Simulation summary

With r2SCAN+rVV10, we obtain for a surface C atom (bonded to 3 H, and to O of the adsorbate; 2.7 Å above the adsorbate-free surface's top heavy atom) beside reacted RuO4 (turned into CH3O4Ru (with CH3 from the slab, on Si)) on amorphous SiO2 surface with Si-CH3 species at an areal density of 4.1 nm⁻² (adsorbed at a surface density of 0.69 × 10¹⁴ per cm²) (remark: one small patch, and a learned potential made the glass; other products may be lower) a C–H bond length of 1.09 Å and a r(C_surf–O_ads) of 1.42 Å.